[r2SCAN] orthorhombic EuMgH4 (#36): mean atoms-in-molecules (AIM) charge on Eu = 1.47 e, mean atoms-in-molecules (AIM) charge on Mg = 1.65 e, mean atoms-in-molecules (AIM) charge on H = -0.78 e
[r2SCAN] tetragonal ScPd9Ga2 (#123): atomic volume = 15.0 Å³ per atom
[r²SCAN+rVV10] triclinic C17H12ClNO (#2): elastic tensor component C45 = 2.9 GPa, elastic tensor component C46 = 0.4 GPa, elastic tensor component C56 = 0.7 GPa
[r2SCAN] rhombohedral La2Rh (#166): atomic volume = 32.2 Å³ per atom